Simulation summary

We ran r2SCAN with HSE06 band edges on O_i in 2H-silver aluminum oxide and found that its number of unpaired electrons (q = +2) is 0.00, its number of unpaired electrons (q = +1) is 1, its number of unpaired electrons (q = 0) is 2, its number of unpaired electrons (q = -1) is 1 and its number of unpaired electrons (q = -2) is 0.00.
We ran r2SCAN+rVV10 with HSE06 band edges on Sb vacancy in Bi3SbTe6 (R-3m) (in the growth that favours it most) and found that its defect formation energy with E_F halfway between the VBM and CBM is 0.75 eV.
When a configurationally random alloy of NixZn1−xTiO3 (x = 0.375) (#148) is calculated with r2SCAN+U, the average Ni–O bond length is 2.09 angstrom and the average Zn–O bond length is 2.12 angstrom.
When Ag2In2SeS3 (110) (#5) (S termination above In, from the bulk band edges) is calculated with HSE06, the ionization potential is 6.42 eV.
When CoSnTeO6 (0001) (#163) (half a plane of Co termination above 3 O, from the bulk band edges) is calculated with r2SCAN+U, the ionization potential is 7.44 eV.
We ran r²SCAN on Gd2BiO2 (I4/mmm) and found that its d_NN(Gd–O) is 2.26 angstrom and its d_NN(Gd–Bi) is 3.58 angstrom.
We ran r²SCAN on the dilute limit of Zr doping in C54 titanium disilicide (remark: it replaces Ti) and found that its solution enthalpy at the solid solubility limit is 0.75 eV and its ΔV on adding the solute is 8.2 Å³ per solute atom.
When Ga_Ta in strontium gallium tantalate (#87) is calculated with HSE06, the (2−/1−) CTL above the VBM is 0.85 eV and the (2−/1−) CTL below the CBM is 4.82 eV.
When Ba3SiO (121) (#74) (2 Ba termination above Ba) is calculated with r2SCAN+rVV10 (remark: The ionisation energy lies outside the usual range, so it may be wrong), the outward shift δz of outer Ba atoms with respect to mid-slab is -0.25 angstrom.
We ran HSE06 on hafnium disulphide (110) (#227) (half a plane of HfS2 termination above HfS2, from the bulk band edges) and found that its E_vac − E_CBM is 5.45 eV.
We ran r²SCAN on La3Ti2O7 (101) (#139) (half a plane of La termination above O, La and O) and found that its outward shift δz of outer La atoms with respect to mid-slab is -0.41 angstrom.
When the (100) surface of A15 Mo3Pt (Pm-3n) (ending in half a plane of Mo over Mo2Pt) is calculated with r²SCAN, the surface energy is 2.92 J m-2.
When Ta_Zr in zirconium diphosphate (#58) is calculated with r2SCAN with HSE06 band edges (remark: further charges may be stable; The perfect crystal gains by a distortion that a defect or a carrier set off in another calculation, so it is probably unstable at 0 K, and these numbers are for the undistorted form), the emission bandwidth at 300 K for hole capture by a center of charge 0 is 0.88 eV.
We ran HSE06 on potassium dodecafluoro-closo-dodecaborate (011) (#15) (F (out of B2F) termination above half a plane of F, F (out of 3 F), B, B, BF, F, 2 F (out of 3 F), half a plane of F, 2 B (out of B2F) and BF, from the bulk band edges) and found that its ionization potential is 8.18 eV.
When GaZr2(PO4)3 (11-20) (#167) (2 O termination above half a plane of O, P, half a plane of O, 2 P, 2 O and 4 O) is calculated with r²SCAN, the outward shift δz of outer O atoms with respect to mid-slab is -0.12 angstrom.
When LiCu2Si (110) (#225) (LiCu2Si termination above LiCu2Si) is calculated with r²SCAN, the outward shift δz of outer Li atoms with respect to mid-slab is 0.39 angstrom, the outward shift δz of outer Si atoms with respect to mid-slab is 0.00 angstrom and the outward shift δz of outer Cu atoms with respect to mid-slab is -0.18 angstrom.